Calculated properties

[DD-r2SCANH] TiO2 in C2/m: calculated lowest direct band-gap energy E_dir = 4.667 eV [lab value: TiO2 (anatase, I41/amd): smallest direct gap = 3.5 eV]
[rev-vdW-DF2] NbMoS3Se in P3m1, +1.5% [11-20] uniaxial strain, lateral dimensions fixed: density of electronic states g(E) within roughly 0.2 eV on either side of the Fermi level = 0.509 states/eV per atom, strain energy per atom = 2.409 meV atom⁻¹, σ (uniaxial, tension positive) = 2.573 GPa